DFT results

A (11-20)-oriented surface of MgBe3O4 (P3m1) (4.3 Å thick layer) was studied in PBE, where its mean NN distance equals 1.623 Å, its separation of the film's two opposite outermost atomic planes equals 3.313 Å and its shortest interatomic contact equals 1.533 Å.